Computed values

Task: estimate the r2SCAN meta-GGA result for orthorhombic Pd3Sr4Ge (Amm2, #38).
Answer: E_f -0.61 eV per atom

Task: estimate the r2SCAN meta-GGA result for hexagonal HfNi2Sb (P63/mmc, #194).
Answer: E_f -0.54 eV per atom

Task: estimate the HSE06 hybrid DFT result for YCrGeO5 (Pbam).
Answer: E_f -2.61 eV per atom

Task: estimate the r2SCAN meta-GGA result for monoclinic Pt3Ca2O8 (C2/m, #12).
Answer: E_f -1.52 eV per atom